Calculated properties

r²SCAN run on YCoGa5 [P4/mmm] finished: bulk modulus = 96 GPa
r2SCAN+rVV10 run on CaPbTeO6 [P42nm] finished: bulk modulus = 138 GPa